Calculated properties

- aqueous [VO2(H2PO4)(H2O)3], octahedral, singlet, ligand bound by 1 phosphoryl O, protonated at phosphoryl O ×2; ligand, in any protonation state: phosphate: B3LYP-D4/C-PCM with 12 explicit outer waters average V–O(phosphoryl) bond length 1.940 Å, d_avg(V=O) 1.619 Å, mean V–O(water) bond distance 2.204 Å, number of H-bonds donated to outer-shell waters 6, no. of H-bonds accepted from outer H₂O 7